First-principles data

At the r2SCAN + harmonic transition-state theory level, a Si dangling bond (backed by three Si, a centre of the Pb family) near the interface of SiO2 on Si0.75Ge0.25(110) strained to Si (0.7 Å into the Si0.75Ge0.25 from interface 2, total charge 0, reaction: Si-H + H2O → Si-OH + H2) (remark: one path at one site in one model; the bonds that change differ from those named; the reactants have a lower arrangement; only H's modes are counted, with one too many at the saddle; no tunnelling; not checked against measurements) shows a kinetic isotope effect on the forward rate, hydrogen over deuterium (at 125 °C) of 1.8 and a kinetic isotope effect on the forward rate, hydrogen over deuterium (at 400 °C) of 1.4.

At the harmonic transition-state theory on optB88-vdW//rev-vdW-DF2 level, the reaction CH3CH(CH3)OH* → CH3C(CH3)OH* + H* on Ru(0001) precovered with 2.9 PF3 per nm² (1.02 nm² cell) (remark: the same calculation in rev-vdW-DF2 missed its lab check on clean surfaces' barriers; any barrier to entering the layer is left out; may be too fast, as any rise to the separated fragments isn't counted) shows a log10 of the reaction probability per collision from the gas (300 °C, if the layer doesn't block it) of -1.1.

At the PBEsol on HSE06 geometries level, a manganese dopant on a titanium site in tetragonal SrTiO3 (charge 0, spin 3/2, about C1 symmetry, nucleus: O with 1 Ti at 1.92 Å, 1 Mn at 1.95 Å and 2 Sr at 2.66 to 2.69 Å, 1.95 Å from the atom with the most spin) (remark: some of the distortion may be the host's own; its structure isn't quite that of the measured centre) shows an isotropic ¹⁷O hyperfine coupling a of 0.55 MHz, an axial ¹⁷O hyperfine coupling b (A∥ = a + 2b) of 1.64 MHz, a quadrupole coupling eQVzz/h of ¹⁷O of -3.11 MHz and a net spin on the atom (in its Voronoi cell) of 0.025 electrons.

At the RPBE//rev-vdW-DF2 level, CH3CH2CH3(a) → CH3CH2CH2(a) + H(a) on Ti5Si3(0001)-Si/Ti (remark: the program warned about an electronic state) shows an energy of the transition state relative to the gas-phase reactant of 0.94 eV.

At the RPBE level, Al diffusion along the Σ11 (113)[1-10] symmetric tilt grain boundary in fcc Ir (remark: the same calculation in r2SCAN missed its lab check) shows an activation energy including any defect formation (along [1-10]) of 2.46 eV, an activation energy including any defect formation (along [33-2]) of 3.55 eV, an activation energy in the easiest direction minus the bulk's of -1.39 eV and an activation energy in the easiest direction minus the bulk's, plus the segregation energy of -1.59 eV.

At the ωB97M-V/SMD//B3LYP-D4 level, the third transition state in the aqueous cleavage of the Si-Si bond of SiH(OH)2-SiH3 (a cluster model of silicon) by F⁻ with NH4⁺ (3 further explicit waters, etchant at 1 mol/L, its parts already together, associative path; at this point: H transfer) shows an intrinsic atomic orbital charge on the central Si of 1.71 e and an intrinsic atomic orbital charge on the leaving Si of -0.09 e.

At the DD-PBE0 level, a substitutional H on an O site in amorphous indium tin oxide (In/Sn = 1/1) (site average, E_F at the conduction-band edge, referenced to ½O2 and ½H2) (remark: a learned potential made the glass; not checked against measurements) shows a formation energy (charge +1) of 2.97 eV.

At the r2SCAN + T-matrix and Boltzmann transport level, a selenium dopant on an oxygen site in monoclinic HfO2 (P2_1/c, #14) (threefold-coordinated O site, neutral charge state, Se relaxed off-site, defect concentration 1 × 10²⁰ cm⁻³) (remark: this method missed its lab check; the host's anharmonic force constants fit less well than usual) shows a mean phonon-defect scattering rate (1.5 THz) of 4.1 ns⁻¹, a mean phonon-defect scattering rate (2 THz) of 19 ns⁻¹, a mean phonon-defect scattering rate (3 THz) of 79 ns⁻¹, a mean phonon-defect scattering rate (4 THz) of 79 ns⁻¹, a mean phonon-defect scattering rate (6 THz) of 120 ns⁻¹ and a mean phonon-defect scattering rate (8 THz) of 130 ns⁻¹.

According to rev-vdW-DF2, the band of the umbrella of CH3 bonded to C (mixed with the wag of CH2 bonded to C and O; 2 modes per cell) at the reacting site after the step O-H* + SiMe3(OEt) → O-SiMe2(OEt)* + CH4 on amorphous SiO2 with a surface OH density of 4.1 nm⁻² (1.5 nm² per periodic cell) (remark: not checked against measurements; one small patch, and a learned potential made the glass; the product may have lower forms) has an infrared intensity (per cell, field normal to the surface) of 1.2 km/mol.

According to ωB97X-D3(BJ), the reactant complex of the gas-phase protolysis MoO2(acac)2 + HCl → MoO2(acac)Cl + Hacac (singlet; Hacac: acetylacetone (enol), acac: acetylacetonate) has an entropy at 298 K and 1 bar relative to the separated reactants of -129.8 J/(mol K) and a total Hirshfeld charge on the first reactant's atoms of 0.06 e.

According to ωB97M-V//r2SCAN+rVV10, the ligand transfer F* + Al(C2H5)3 → C2H5* + AlF(C2H5)2, which hands C2H5 to a top Al atom (originally bonded to 2 O and 2 F) on fluorinated α-Al2O3 (0001) surface with an F coverage of 10.2 nm⁻² (1.37 nm² slab cell) (remark: r2SCAN+rVV10 missed its lab check on barriers; a higher saddle may lie on the way; a more strongly bound state lies off this path; the starting site has a lower form) has an overall barrier (largest rise from any state to a later one, desorption included) of 1.23 eV.

At the HSE06 + transition-state theory with r2SCAN prefactors level, interstitial O in a-InGaZnO4 at a reduced density of 4.75 g/cm³ (per-site values, averaged) (remark: a learned potential made the glass; not checked against measurements; it may sooner change its charge at most sites; a lower hop is often missed) shows a log10 of the lowest-barrier hop's rate per second (charge 0, the O-O bond passes to another pair of O, at 100 °C) of -7.7, a log10 of the lowest-barrier hop's rate per second (charge 0, the O-O bond passes to another pair of O, at 250 °C) of -1.7 and a log10 of the lowest-barrier hop's rate per second (charge 0, the O-O bond passes to another pair of O, at 400 °C) of 1.6.

At the r2SCAN+rVV10 level, a C atom (in C6H16NSi; bonded to H, 2 C and N; one of 2 alike) of reacted SiH3(NiPr2) (split into C6H16NSi (on Al and N) and H (on Al)) on bare AlN(10-10) (coverage 1.08 per nm²) (remark: other products may be lower) shows a bond length C-H of 1.09 Å, a shortest bond length C-C of 1.53 Å, a longest bond length C-C of 1.54 Å, a bond length C-N of 1.54 Å and a height above the adsorbate-free surface's top heavy atom of 2.8 Å.

At the r2SCAN+rVV10 level, the band of the antisymmetric C-H stretch of CH3 bonded to Si (6 modes per cell) at the reacting site after the step SiMe3(NMe2) → SiMe3* + NMe2* on Rh(111) with no preadsorbed species (1.0 nm² per periodic cell) (remark: the product may have lower forms) shows a mean length of the stretching bonds of 1.097 Å and a Cartesian force constant between the bond's two atoms (along the bond) of 29.4 eV/Å².

At the HSE06 level, Nb on Ga's site in wurtzite GaN (P63mc) (charge +1, spin 1/2, about C1 symmetry, nucleus: Ga with 4 N at 1.93 to 1.96 Å, 3.28 Å from the atom with the most spin, the higher in isotropic coupling's size of 2 such) shows a quadrupole coupling eQVzz/h of ⁶⁹Ga of 10.5 MHz, a field-gradient asymmetry η of 0.64, a net spin on the atom (in its Voronoi cell) of 0.010 electrons, a net s spin on the atom (in its PAW sphere) of 0.005 electrons, a net p spin on the atom (in its PAW sphere) of 0.006 electrons and a net d spin on the atom (in its PAW sphere) of 0.001 electrons.

According to r²SCAN, a helium interstitial in molybdenum nitride (MoN) (Pnma, #62) (energetically preferred site, He with 4 N and 3 Mo neighbors) (remark: rough, from a coarse k-mesh) has a relaxation volume of 6.0 Å³.